Simulation summary

orthorhombic Ga5AlN6 in No. 21, neutral N_i center, 24-atom supercell, referenced to the pure elements
functional: DFT-PBEsol
formation energy E_f: 4.6 eV

hexagonal BeO in No. 176, neutral O_i center, supercell of 36 atoms, under beryllium-rich conditions
functional: DFT-PBEsol
formation energy E_f: 7.7 eV